We ran r²SCAN+rVV10 on vacancy-compensated Ca-doped Pca2₁ HfO2, Ca on 3.12% of cation sites and vacancies on 1.56% of O sites ((001) film, εxx = εyy = +2%, single SQS cell (Hf31CaO63)) (remark: not checked against measurements) and found that its mean static relative permittivity at constant strain is 23.2, its εzz^S (static, z along the film normal) is 23.9, its average high-frequency dielectric constant ε∞ is 4.66, its static relative permittivity εr along the long axis a at constant strain is 20.1, its strain-clamped static dielectric constant εbb is 25.7 and its εcc(0) at fixed strain, c being the polar axis is 23.9. We ran r²SCAN+rVV10 on tetragonal (P42/nmc) ZrO2 with Ba on 6.25% of the cation sites and compensating vacancies on 3.12% of the O sites (clamped to the polar phase's (001) plane at -2% biaxial strain, in its own lowest orientation, one quasi-random Zr30Ba2O62 cell) (remark: this method missed its lab check; the tetragonal cell is distorted, and is tetragonal only on average) and found that its mean static relative permittivity at constant strain is 35.2, its total (electronic + ionic) out-of-plane dielectric constant at fixed strain, with the fourfold axis normal to the film is 25.1, its minimum principal value of the static relative permittivity tensor at fixed strain is 25.0, its intermediate principal low-frequency dielectric constant at constant strain, ionic plus electronic is 36.6 and its maximum principal static dielectric constant, strain-clamped is 44.0. When polar o-ZrO2 with 6.25% of the cations replaced by Ce ((001) film, εxx = εyy = +3%, single SQS cell (Zr30Ce2O64)) is calculated with r2SCAN meta-GGA (remark: not checked against measurements), the mean static relative permittivity at constant strain is 32.2, the εzz^S (static, z along the film normal) is 34.1, the average high-frequency dielectric constant ε∞ is 5.13, the static relative permittivity εr along the long axis a at constant strain is 23.2, the strain-clamped static dielectric constant εbb is 39.4 and the εcc(0) at fixed strain, c being the polar axis is 34.1. We ran DFT (PBEsol) on a rutile TiO2 supercell (8 formula units) with 1 Al and 1 Ta substituting for Ti atoms (lowest-energy configuration found, (110) film coherently strained to MoO2, space group Cm, ideal rutile axes with a ≤ b, single domain at 0 K and constant strain) (remark: the same calculation in r2SCAN+rVV10 missed its lab check; for one orientation of the dopants; the cell is polar, so this may be a frozen ferroelectric's response; undoped rutile TiO2 comes out much too soft) and found that its orientationally averaged static dielectric constant is 75.8, its total (electronic + ionic) out-of-plane dielectric constant is 115, its εa(0) is 77.2, its static dielectric constant along b is 77.2 and its static k value in the c direction is 73.1. When rutile TiO2 with 1 Sn for Ti in 8 formula units ((110) film clamped to the lattice of MoO2, space group Cm, the ideal rutile cell's axes a ≤ b, single domain at 0 K and fixed strain) is calculated with DFT-LDA (remark: the same calculation in r2SCAN+rVV10 missed its lab check; the cell is polar, so this may be a frozen ferroelectric's response; undoped rutile TiO2 comes out much too soft), the orientationally averaged static dielectric constant is 57.0, the total (electronic + ionic) out-of-plane dielectric constant is 69.2, the εa(0) is 50.0, the static dielectric constant along b is 50.0 and the static k value in the c direction is 70.9. When P21/c HfO2 co-doped with 6.25% La and 3.12% Ce on the cation sublattice, charge-compensated by vacancies on 1.56% of O sites (fully relaxed, single Hf29La2CeO63 SQS) is calculated with DFT-LDA, the mean static relative permittivity at constant strain is 18.8, the minimum principal value of the static relative permittivity tensor at fixed strain is 15.9, the intermediate principal low-frequency dielectric constant at constant strain, ionic plus electronic is 19.7 and the maximum principal static dielectric constant, strain-clamped is 20.9. We ran HSE06 hybrid DFT on t-Hf0.5Zr0.5O2:Cd (P42/nmc) with 6.25% Cd on the cation sublattice and 3.12% charge-compensating V_O on the O sublattice (fully relaxed, single Hf15Zr15Cd2O62 SQS) (remark: the same calculation in r2SCAN+rVV10 missed its lab check; the tetragonal cell is distorted, and is tetragonal only on average) and found that its mean static relative permittivity at constant strain is 33.2, its minimum principal value of the static relative permittivity tensor at fixed strain is 24.7, its intermediate principal low-frequency dielectric constant at constant strain, ionic plus electronic is 30.9 and its maximum principal static dielectric constant, strain-clamped is 43.9. We ran DFT (PBEsol) on a perovskite cell of 4 SrTiO3 units with 1 of its strontium atoms replaced by barium ((111) film at -2% biaxial strain, space group Pm, pseudocubic axes a ≤ b ≤ c, single domain at 0 K and fixed strain) (remark: the same calculation in r2SCAN+rVV10 missed its lab check; functionals disagree on how polar it is; for one orientation of the dopants; the cell is polar, so this may be a frozen ferroelectric's response; omits the quantum motion that keeps real SrTiO3 non-polar) and found that its orientationally averaged static dielectric constant is 222, its total (electronic + ionic) out-of-plane dielectric constant is 240, its εa(0) is 248, its static dielectric constant along b is 209 and its static k value in the c direction is 209. We ran DFT (PBEsol) on monoclinic (P21/c) HfO2 with N on 6.25% of the anion sites and compensating vacancies on 3.12% of the O sites (stress-free, Hf32O58N4 cell) and found that its mean static relative permittivity at constant strain is 18.2, its minimum principal value of the static relative permittivity tensor at fixed strain is 15.9, its intermediate principal low-frequency dielectric constant at constant strain, ionic plus electronic is 18.9 and its maximum principal static dielectric constant, strain-clamped is 19.7. When Ti-doped tetragonal Hf0.5Zr0.5O2 (P42/nmc) with 12.5% of the cation sites substituted (on a (001) polar-phase template at 0% epitaxial strain, in its own energetically favored orientation, one Hf14Zr14Ti4O64 quasirandom configuration) is calculated with DFT (PBEsol) (remark: the same calculation in r2SCAN+rVV10 missed its lab check; the tetragonal cell is distorted, and is tetragonal only on average), the mean static relative permittivity at constant strain is 40.1, the ε⊥ at constant strain (4-fold axis in-plane) is 50.5, the minimum principal value of the static relative permittivity tensor at fixed strain is 20.1, the intermediate principal low-frequency dielectric constant at constant strain, ionic plus electronic is 46.8 and the maximum principal static dielectric constant, strain-clamped is 53.4. When a (110) superlattice of perovskite SrTiO3 and BaTiO3 (1 and 1 cation planes in turn, stress-free, space group Pm, pseudocubic axes a ≤ b, single domain at 0 K and fixed strain) is calculated with r²SCAN+rVV10 with PBEsol's Born charges and ε∞ (remark: this method missed its lab check; the cell is polar, so this may be a frozen ferroelectric's response; omits the quantum motion that keeps real SrTiO3 non-polar), the orientationally averaged static dielectric constant is 158, the out-of-plane static relative permittivity is 62.8, the εa(0) is 82.7, the static dielectric constant along b is 82.7 and the static k value in the c direction is 310. When vacancy-compensated Cd-doped Pca2₁ Hf0.5Zr0.5O2, Cd on 9.38% of cation sites and vacancies on 4.69% of O sites (fully relaxed, single Zr15Hf14Cd3O61 SQS) is calculated with HSE06 hybrid DFT (remark: the polar phase is strongly distorted; a more distorted form of the stress-free polar phase is lower; linear only in small fields), the mean static relative permittivity at constant strain is 30.1, the static relative permittivity εr along the long axis a at constant strain is 22.8, the strain-clamped static dielectric constant εbb is 28.0 and the εcc(0) at fixed strain, c being the polar axis is 39.4.